crystal, space group, functional, density of states within about 0.4 eV of the Fermi level [states/eV per atom]
ThSi2-type YSi2, I41/amd, vdW-DF3-opt1, 0.457